Calculated properties

Co(CO)3(NO) adsorbed on a bare NiSi(010) slab, Pnma convention with the shortest lattice constant along b, molecular adsorption, coverage 0.89 nm⁻² | r2SCAN+rVV10 (remark: partly dissociated, with a bond stretched by over 18%; the thin slab distorts; the surface is metastable, as it has a lower form; a bond of the surface opens) | largest Co-N bond length change upon adsorption 0.383 angstrom | largest N-O bond length change upon adsorption 0.346 angstrom | largest Co-C bond length change upon adsorption 0.052 angstrom